crystal & symmetry & system & theory & remark & result \\
\hline
reaction Al(CH3)3* → Al(CH3)2* + CH3* on Al-terminated γ-TiAl(110) precovered with 17.5 Al per nm² & - & supercell area of 1.37 nm² & harmonic transition-state theory on rev-vdW-DF2 & this method missed its lab check on clean surfaces' barriers & log10 of the reaction probability per collision from the gas (300 °C) 0.0 \\
low-cristobalite SiO$_2$ (101) facet terminated by single silanols at 4.9/nm² & - & C atom (in C8H17N2Ni; bonded to H, N and 2 C; C-N 1.47 Å, C-C 1.52 to 1.53 Å) of the adsorbed product of the step O-H* + Ni(iPr-amd)2 → O-Ni(iPr-amd)* + HiPr-amd (iPr-amd = N,N'-diisopropylacetamidinato), at a coverage of 0.61/nm² & r²SCAN ΔSCF on r²SCAN+rVV10 geometries & its lab check passed, but had no case like this; the product may have lower forms & core-level C 1s binding energy (from the vacuum level of the adsorbate-free surface, calibrated to one measured line) 291.35 eV \\
Cu (copper) & Fm-3m & cleavage along a (111) plane doped with Ag at Cu sites, Ag coverage of the plane 18.09 atoms nm⁻² or 1 per primitive 1×1 cell, no net cell charge, cleavage through a 2.06 Å interlayer gap & PBEsol on rescaled r²SCAN geometries & not checked against measurements & change in the rigid work of separation per Ag atom (from the pure crystal's) -0.34 eV; peak traction (in rigid separation, estimated at r2SCAN's peak opening) 16.8 GPa; relative change in the peak traction (from the pure crystal's, estimated at r2SCAN's peak opening) -28.9 % \\
amorphous gallium-zinc oxide (5:1 Ga:Zn) & - & O atom (bonded to 3 Ga; 2.53 Å from the defect) at interstitial H (charge -1; as H on metal; nearest metals Ga at 1.6 Å, Ga at 1.6 Å, Ga at 2.9 Å, Ga at 3.0 Å and Ga at 3.3 Å) & r2SCAN meta-GGA & such values missed their lab check; a learned potential made the glass; usually not the lowest form at this charge & quadrupole coupling C_Q of ¹⁷O 5.26 MHz; field-gradient asymmetry η 0.56 \\
oxygen vacancy with added NH near the interface of amorphous SiO$_2$ on β-Ga$_2$O$_3$(-201) & - & site 1.0 Å deep in the β-Ga$_2$O$_3$ layer from interface 1 & r2SCAN meta-GGA & one site in one model; this method missed its lab check & N-H bond length (charge state 0) 1.022 Å; harmonic N-H stretch wavenumber (charge state 0) 3437 cm-1; anharmonic N-H stretch wavenumber (charge state 0) 3294 cm-1; harmonic N-D stretch wavenumber (charge state 0) 2511 cm-1; anharmonic N-D stretch wavenumber (charge state 0) 2434 cm-1 \\
clean β-Ga$_2$O$_3$(010) slab & - & N atom (in C6H18HfN3; bonded to 2 C and Hf) of the adsorbed product of the step Hf(NMe2)4 → Hf(NMe2)3* + NMe2*, at a coverage of 0.73/nm² & r²SCAN ΔSCF on r²SCAN+rVV10 geometries & not checked against measurements; the surface is metastable, as it has a lower form; the product may have lower forms & core-level N 1s binding-energy shift (relative to N bonded to 2 C and Hf in gaseous Hf(NMe2)4) 0.93 eV; initial-state part of the N 1s shift (relative to N bonded to 2 C and Hf in gaseous Hf(NMe2)4) 1.78 eV; final-state (screening) part of the N 1s shift (relative to N bonded to 2 C and Hf in gaseous Hf(NMe2)4) -0.85 eV \\
monoclinic HfO2 & P21/c & C on O's site next to Sc on Hf's site, charge +1, spin 1, on the O site with 3 Hf at a mean 2.08 Å, about C1 symmetry, nucleus: Sc with 6 O at 2.06 to 2.19 Å and 1 C at 2.31 Å, part of the defect, 2.31 Å from the atom with the most spin & r²SCAN on HSE06 geometries & transition-metal guests' couplings missed their lab check; the ground state is unsure & isotropic ⁴⁵Sc hyperfine coupling a 11.1 MHz; axial ⁴⁵Sc hyperfine coupling b (A∥ = a + 2b) 7.55 MHz \\
acidic hydrolysis of Si(OH)$_3$-F with H$_3$O⁺ in aqueous solution (Si–F bond scission) & - & associative pathway, 6 additional explicit waters, etchant concentration 1 mol/L & ωB97M-V/C-PCM//B3LYP-D4 & this method missed its lab check; the change with temperature is unreliable; probably too high, as the hydronium must stay beside the bond & log10 of the Eyring rate per bond in s⁻¹ (80 °C, 1 mol/L of etchant) -2.1; log10 of the Eyring rate per bond in s⁻¹ (160 °C, 1 mol/L of etchant) -1.4 \\
rutile tin(IV) oxide & - & Hg on the Sn site, spin-polarized, total moment 1 μB at charge state +1 and 2 μB at charge state 0 & HSE06 hybrid DFT & such energies were too low in their lab check & vertical emission energy if radiative (electron capture at charge +1) 1.34 eV; vertical photoionization energy (hole release from charge +1) 1.52 eV \\
α-aluminum(III) oxide & R-3c & complex of N on the O site and Cl on the O site, minimum-energy configuration at every charge state & HSE06 hybrid DFT & not checked against measurements & change in formation energy at a hydrostatic volume change of -1.5% (charge 0) 338 meV; change in formation energy at a hydrostatic volume change of +1.5% (charge 0) -330 meV; change in formation energy at -2% biaxial strain in the (001) plane (charge 0) 711 meV; change in formation energy at +2% biaxial strain in the (001) plane (charge 0) -686 meV; change in formation energy at -1% strain under uniaxial stress along [100] in the most favourable orientation (charge 0) 106 meV; change in formation energy at +1% strain under uniaxial stress along [100] in the most favourable orientation (charge 0) -137 meV \\
one HCl molecule on free-standing monolayer h-BN with a 13-atom hole (the three rings about one B) whose 9 rim atoms each carry one H & - & - & r²SCAN+rVV10 & r2SCAN+rVV10 missed its lab check on the few such cases measured & adsorption energy (in its physisorption well, negative if bound) -0.295 eV; barrier to pass through the sheet from its physisorption well 0.108 eV \\
SiH$_2$I$_2$(ads) → SiHI$_2$(ads) + H(ads) on TaSi$_2$(10-12) (Si termination, Br precoverage 7.9 nm⁻²) & - & supercell area of 1.53 nm² & RPBE//rev-vdW-DF2 & the surface itself rearranges; the layer has a lower arrangement that the search missed; the layer rearranges into a higher form than its reference, and a lower one may exist; may include a further rebuilding of the surface; the barrier may be far too high, as the top wasn't joined to the reactant; no saddle, as the path falls straight to the products & energy of the proposed path's top above the separately adsorbed products 1.78 eV \\
amorphous In-Ga-Zn oxide (In:Ga:Zn = 1:4:1) & - & O atom (neighbours Ga at 1.83 Å (which has 4 O), Ga at 1.88 Å (5 O), In at 2.14 Å (5 O)), defect-free, quenched sample 2, 1 eV broadening, energy scale calibrated to ZnO's measured peak & LAK with a full core hole on r²SCAN geometries & not checked against measurements; a learned potential made the glass & peak cross-section of the O K-edge absorption (1st of 4 peaks) 1.15 Mb; peak cross-section of the O K-edge absorption (2nd of 4 peaks) 0.73 Mb; peak cross-section of the O K-edge absorption (3rd of 4 peaks) 0.78 Mb; peak cross-section of the O K-edge absorption (4th of 4 peaks) 0.49 Mb \\
oxygen vacancy (V_O) close to the interface between amorphous ZrO$_2$ and amorphous Al$_2$O$_3$ & - & 5.2 Å into the amorphous Al2O3 from interface 1, total charge 0, reaction: the O vacancy + H2 → 2 H on its cations & r²SCAN+rVV10 + transition-state theory with a kT/h prefactor & one path at one site in one model; not checked against measurements & log10 of the zero-point-corrected forward rate per second (at 125 °C) 7.1; log10 of the zero-point-corrected forward rate per second (at 400 °C) 9.7; log10 of the zero-point-corrected reverse rate per second (at 125 °C) -12.0; log10 of the zero-point-corrected reverse rate per second (at 400 °C) -1.6 \\
Ta (elemental tantalum) & Im-3m & S$_\text{i}$ migration, exposed to S$_2$ at 1 bar, extrapolated from infinite dilution, ignoring compound formation & r²SCAN + harmonic transition-state theory & not checked against measurements; beyond the dilute limit, so only a formal value & log10 of the permeability in atoms/(m s) (100 °C) 14.5; log10 of the permeability in atoms/(m s) (400 °C) 15.7; log10 of the permeability in atoms/(m s) (800 °C) 16.3 \\
CCHCHCHC adsorbed on Ru/Si-terminated CsCl-type RuSi(110) precovered with 14.4 Si per nm² & - & 0.97 nm² cell & RPBE//rev-vdW-DF2 & the same calculation in rev-vdW-DF2 missed its lab check on clean surfaces; the surface itself rearranges & formation energy (against CH4(g) and H2(g)) 6.98 eV; change in adsorption energy from the clean surface (positive if weaker) -1.27 eV \\